Computed values

With r2SCAN meta-GGA, we obtain for the (10-17) MgTiO2 surface [R-3m, no. 166] (remark: perhaps lowered by a distortion) an E_surf of 1.20 J/m².

Calculations on the (01-13) surface of Ba3Pb4Ge2 [P-3m1] with r2SCAN meta-GGA yield an E_surf of 0.45 J/m².

Calculations on La4Tc3O10(OH)4 [C2, no. 5] with r2SCAN+rVV10 yield a mean atomic volume of 11.9 Å3/atom.

Calculations on NiSiBO4 [I-4] (double counting: following, bands: r2scan, kelvin: 600) with r2SCAN+DMFT at 600 K, paramagnetic yield a DMFT band gap in the paramagnetic phase of 4.7 eV, a largest PM-state long-lived site magnetic moment along one axis calculated with DMFT of 0.97 μ_B and a highest DMFT-calculated instantaneous local moment along the quantization axis of 1.02 μ_B.

Calculations on P4S10 (phosphorus pentasulfide) [Cc, no. 9] with r2SCAN+rVV10 yield a mass density of 1.78 g/cm³ and an atomisation energy per atom of 3.39 eV/atom. Experimentally, P4S10 (P-1) has a density of 2.09 g/cm³ (290 K, triclinic).

Calculations on LaAgMgSe3 [P6_3/mmc, no. 194] with r2SCAN+rVV10 yield a mean atomic volume of 25.3 Å3/atom.

With DD-r2SCANH with spin-orbit coupling, we obtain for Ca2SnS4 [P-1, no. 2] a theoretical band-gap energy of 1.63 eV. When Ca2SnS4 (orthorhombic) is measured, the band gap is 2.32 eV.

Calculations on SrBr2 [P4/n] with r2SCAN meta-GGA yield a total magnetic moment per atom of 0.00 μB per atom.